Calculations on ZrCr2CP (Cmcm) with DFT-r2SCAN yield a distance between the nearest chromium and carbon atoms of 1.86 Å, a distance between the nearest chromium and phosphorus atoms of 2.29 Å and a distance between the nearest zirconium and carbon atoms of 2.49 Å.

Calculations on CaZnAl (#62) with DFT-r2SCAN yield a V_zz at the Ca nucleus of 1.00 ×10²¹ V/m², a quadrupole asymmetry parameter for calcium of 0.44, a size of the Ca NMR quadrupolar coupling C_Q of 0.991 MHz, a maximum calcium nuclear quadrupole resonance (NQR) frequency of 0.208 MHz, a V_zz at the Zn nucleus of 2.64 ×10²¹ V/m² and a quadrupole asymmetry parameter for zinc of 0.53.

Calculations on C₂₆H₃₆Br₂N₄O₆ (#2) with r²SCAN+rVV10 yield a ⟨q_Bader⟩(C) of 0.37 e, a ⟨q_Bader⟩(H) of 0.09 e, a ⟨q_Bader⟩(O) of -1.24 e, a ⟨q_Bader⟩(N) of -1.34 e and a ⟨q_Bader⟩(Br) of -0.07 e.

With DFT-r2SCAN, we obtain for Sc2AgIn (P4/mmm) a colour parameter L* of 73, an a* of 1, a yellowness (b*) of 5 and a chroma in the CIE L*a*b* colour space of 5.

Calculations on CsRb₂Cu₂Cl₆ (#12) with r²SCAN+U+rVV10 yield a spin polarization of the current of -100 %.

With DFT-r2SCAN, we obtain for Y₂RuGa₈ (#123) an Im ε_inter at ħω = 0.5 eV of 58, an Im ε_inter at ħω = 0.75 eV of 48, an Im ε_inter at ħω = 1 eV of 41, an Im ε_inter at ħω = 1.25 eV of 37, an Im ε_inter at ħω = 1.5 eV of 33 and an Im ε_inter at ħω = 2 eV of 28.

Calculations on Sc2AlSi (Amm2) with DFT-r2SCAN yield an Im ε_inter at ħω = 3 eV of 12 and an Im ε_inter at ħω = 5 eV of 11.

With DFT-r2SCAN, we obtain for Pd₆BP (#148) an unscreened Drude ħω_p of 3.36 eV, a smallest principal value of unscreened ħω_p of 3.29 eV, a plasmonic figure of merit −ε′/ε″ at 633 nm of 0.13, an opaque-surface solar absorptance α_sol of 44 %, a daylight transmission at 10 nm thickness of 30 % and a spectral extent of optical hyperbolicity of 0.00 eV.

Calculations on Ca₆MgIn (#139) with DFT-r2SCAN yield a distance between the nearest calcium and indium atoms of 3.36 Å, a distance between the nearest calcium and magnesium atoms of 3.36 Å and a NN Ca–Ca separation of 3.87 Å.

Calculations on Y₂GaSbO₇ (#74) with DFT-r2SCAN yield an Y 4d orbital occupancy per atom of 1.1, an occupied Y 4d band center relative to the valence band maximum of -3.01 eV, a Ga 4s orbital occupancy per atom of 0.5, an occupied Ga 4s band center relative to the valence band maximum of -5.44 eV, a Ga 4p orbital occupancy per atom of 0.7 and an occupied Ga 4p band center relative to the valence band maximum of -3.48 eV.

With DFT-r2SCAN, we obtain for Sc₂Rh₂Ga (#71) a Ga 4p orbital occupancy per atom of 2.4 and an occupied Ga 4p band centre relative to E_F of -3.25 eV.

Calculations on TaFeOsAl (#216) with DFT-r2SCAN yield an electron density-of-states effective mass of 0.60 m_e, an effective density of states in the conduction band at 300 K of 1.2e+19 cm^-3, an energy offset of the second conduction band from the first of 0.26 eV, a m_h* of 0.55 m_e, a valence band DOS mass of 1.1 m_e and an effective density of states in the valence band at 300 K of 2.8e+19 cm^-3.

Calculations on Y2FeIr4B4 (Fmmm) with DFT-r2SCAN yield a plasma frequency ω_p of 2.82 eV, an rms band velocity at the Fermi level of 4.87 ×10⁵ m/s, a resistivity–mean free path product (ρλ) of 31.1 ×10⁻¹⁶ Ω m², a plasma frequency along the direction where it is lowest of 2.68 eV, a highest plasma frequency ω_p in any direction of 2.91 eV and a resistivity–mean free path product along the best axis of 28.2 ×10⁻¹⁶ Ω m².

With r²SCAN+rVV10, we obtain for the 155Gd Mössbauer parameters of CsGdTe₄ (#125) a Gd isomer shift relative to the SmPd₃ source of 0.61 mm/s, a quadrupolar coupling constant at the Gd nucleus of 1.58 mm/s, a V_zz at the Gd nucleus of 3.59 ×10²¹ V/m² and a quadrupole asymmetry parameter for gadolinium of 0.00.

With DFT-r2SCAN, we obtain for Zr₆RhAs₂ (#189) a spectral extent of optical hyperbolicity of 0.00 eV and an absorptive part ε_2 of the interband dielectric function averaged from 800 to 2500 nm of 37.

With DFT-r2SCAN, we obtain for Ca₃IrO₆ (#14) an avg. Bader vol. (Ca) of 11.6 Å3, an avg. Bader vol. (Ir) of 10.4 Å3 and an avg. Bader vol. (O) of 13.7 Å3.